Computed values

crystal & space group & case & method & result \\
\hline
tantalum disilicide (TaSi2) & P6222 & O bound to the Ta vacancy, O next to 3 Si & DFT-r2SCAN & shortest O-Si interatomic distance 1.75 Å; O–vacancy distance (vacancy on the nearest ideal Ta site) 1.35 Å \\
nickel monosilicide (NiSi) & Pnma & defect complex of As_Si with off-centre O_Ni, MnP type structure, 96-site supercell, 4.59 Å apart, on lattice sites 3.48 Å apart, sharing no host neighbours, O beside 3 Si & DFT-r2SCAN & shortest O-Si interatomic distance 1.74 Å; distance of the oxygen atom from its nominal lattice position 1.14 Å \\